ligand-exchange pathway from Pt(CH2CHCH2)2 + BH3 to PtH(CH2CHCH2) + BH2CH2CHCH2 in the gas phase by r2SCAN-D4//ωB97X-D3(BJ) (remark: not checked against measurements) → transition-state enthalpy at 298 K (relative to the separated reactants, singlet path, step 1 of 2) -4.0 kJ/mol